Task: estimate the DFT (r2SCAN) result for Ac2Cu3 [Cmcm] (remark: the magnetic order is undecided).
Answer: largest atomic magnetic moment 0.08 Bohr magnetons, saturation magnetic polarisation Js 0.02 T and abs(P(EF)) 4 %

Q: What does r²SCANh give for CoTe7S7O29(SO3) [P1] (remark: the magnetic order is undecided)?
A: The largest atomic magnetic moment is 2.95 Bohr magnetons and the saturation magnetic polarisation Js is 0.05 T.